Calculated properties

According to CCSD(T)//ωB97X-D3(BJ), the dissociation of SnF(OH) into Sn(OH) and F in the gas phase (remark: not checked against measurements) has a dissociation energy at 0 K of 5.35 eV. According to a collision-limit estimate on r2SCAN-D4//PBE0-D3(BJ), the gas-phase reaction PCl2(OSiMe3) → PCl2 + OSiMe3 (remark: not checked against measurements) has a log10 of the upper limit to the high-pressure-limit rate constant (s⁻¹) at 200 °C of -24.7, a log10 of the upper limit to the high-pressure-limit rate constant (s⁻¹) at 300 °C of -16.9 and a log10 of the upper limit to the high-pressure-limit rate constant (s⁻¹) at 400 °C of -11.5.